Computed values

Compound  Case  Method  Remark  avg. Bi Born effective charge (BEC, aa component) [e]  bb component of the Born effective charge tensor averaged over Bi sites [e]  Mean Bi Born charge Z* parallel to the c axis [e]  avg. Ti Born effective charge (BEC, aa component) [e]  bb component of the Born effective charge tensor averaged over Ti sites [e]  Mean Ti Born charge Z* parallel to the c axis [e]
Sr-site co-substituted SrTiO3 perovskite (1 Bi + 1 Na, 4-f.u. cell)  min-energy config. found, stress = 0, SG Pm, axes apc ≤ bpc ≤ cpc  PBEsol on r²SCAN+rVV10 geometries  not checked against measurements  4.30  4.73  4.30  6.43  6.39  5.67